Computed values

optB88-vdW//r²SCAN+rVV10 predicts that the reaction O-H* + Ni(dmap)2 → O-Ni(dmap)* + Hdmap (Ni(dmap)2 = bis(1-dimethylamino-2-propoxo)nickel) at a full inhibitor layer of (dimethylamino)trimethylsilane (bound by SiMe3(NMe2) + H* → SiC3H9* + C2H7N; 2.8 per nm²) on amorphous SiO₂ with 4.1 OH/nm² (supercell area of 1.45 nm²) (remark: not checked against measurements; from a constrained structure, not a true saddle; its electronic state is in doubt; one patch of a glass that a learned potential made; the slab has a lower form) has an apparent barrier (transition state vs. separated reactants) of 2.47 eV and a change in transition-state energy due to the inhibitor (inhibited − uninhibited, most favorable site on each) of 4.16 eV.